Simulation summary

rev-vdW-DF2 run on trigonal ordered BiTe0.5Se0.5 (P3m1), Bi-site W (site 1 of 6), 5.56% W doping finished: lattice parameter along the a axis = 4.349 angstrom, cell parameter along the c axis = 23.24 angstrom, mean dopant-site bond length (CN = 6) = 2.668 angstrom, relative change in volume per atom = -1.645 %
PBE+D3(BJ) run on monoclinic ZrTi2SnS8 (C2/m) finished: lattice parameter along the a axis = 23.32 angstrom, length of lattice vector b = 3.520 angstrom, cell parameter along the c axis = 6.104 angstrom, β angle of the conventional unit cell = 104.3 deg
DFT-PBE run on monoclinic Co4NiSi10 (C2/m), Co-site Pt (site 2 of 2), 12.5% Pt doping finished: lattice parameter along the a axis = 12.68 angstrom, length of lattice vector b = 3.822 angstrom, cell parameter along the c axis = 9.376 angstrom, mean dopant-site bond length (CN = 8) = 2.475 angstrom, relative change in volume per atom = 2.441 %
DFT-PBE run on triclinic InGa2AlO6 (P1) finished: lattice parameter along the a axis = 3.114 angstrom, length of lattice vector b = 6.033 angstrom, cell parameter along the c axis = 6.469 angstrom, density = 5.483 g/cm³, mean distance to the closest neighbouring atom = 1.908 angstrom, average distance from Al to its 6 nearest neighbors = 1.980 angstrom
DFT-PBE run on tetragonal LaLiOS (P4/nmm), La-site Hf, 25% Hf doping finished: lattice parameter along the a axis = 3.954 angstrom, cell parameter along the c axis = 8.577 angstrom, mean dopant-site bond length (CN = 4) = 2.072 angstrom, relative change in volume per atom = -5.505 %
DFT-PBEsol run on Hg, (101)-oriented slab, slab thickness of about 12 Å finished: lattice parameter along the a axis = 3.792 angstrom, length of lattice vector b = 5.043 angstrom, mean distance to the closest neighbouring atom = 3.155 angstrom, out-of-plane distance between the outermost atoms = 10.27 angstrom
DFT-PBEsol run on Hg5S4Te (I-4m2), P substituting for Te, 1 in 5 finished: lattice parameter along the a axis = 4.218 angstrom, cell parameter along the c axis = 30.11 angstrom, mean dopant-site bond length (CN = 4) = 2.459 angstrom, relative change in volume per atom = -1.529 %
DFT-r2SCAN run on monoclinic ordered Sn0.1Si0.9 (Cm) finished: lattice parameter along the a axis = 6.786 angstrom, length of lattice vector b = 3.931 angstrom, cell parameter along the c axis = 16.22 angstrom, density = 2.878 g/cm³, mean distance to the closest neighbouring atom = 2.370 angstrom, average distance from Sn to its 4 nearest neighbors = 2.518 angstrom
DFT-r2SCAN run on B1 NbC finished: lattice parameter along the a axis = 4.481 angstrom, density = 7.745 g/cm³, mean distance to the closest neighbouring atom = 2.241 angstrom, shortest interatomic distance = 2.241 angstrom; vs experimental value: a = 4.46 Å (fcc, pyrolytic deposit), density = 7.788 g/cm³
DFT-PBE run on BaFe2TiO6 (R3), Sb substituting for Ti, 1 in 4 finished: lattice parameter along the a axis = 5.422 angstrom, cell parameter along the c axis = 14.58 angstrom, mean dopant-site bond length (CN = 6) = 2.047 angstrom, relative change in volume per atom = 2.025 %
rVV10 run on alpha-MoCl3 (C2/m), Se substituting for Cl (site 1 of 2), 1 in 24 finished: lattice parameter along the a axis = 6.147 angstrom, length of lattice vector b = 9.890 angstrom, cell parameter along the c axis = 6.299 angstrom, mean dopant-site bond length (CN = 2) = 2.409 angstrom, relative change in volume per atom = 0.722 %
DFT-PBE run on monoclinic Hg2ZnTe3 (C2), Hg-site In, 1 out of 8 finished: lattice parameter along the a axis = 7.556 angstrom, length of lattice vector b = 4.725 angstrom, cell parameter along the c axis = 10.47 angstrom, mean dopant-site bond length (CN = 2) = 2.901 angstrom, relative change in volume per atom = -1.384 %